Calculated properties

1. zinc-blende InP (F-43m), O on P's site next to a vacancy of In, charge -2, atom: P with 3 In at 2.52 to 2.53 Å, 2.2 Å from the defect: PBEsol ΔSCF on r2SCAN geometries (remark: such values missed their lab check, which had only other elements; one k-point can split like atoms by about 0.3 eV) P 2p binding energy shift with respect to the pristine bulk -0.95 eV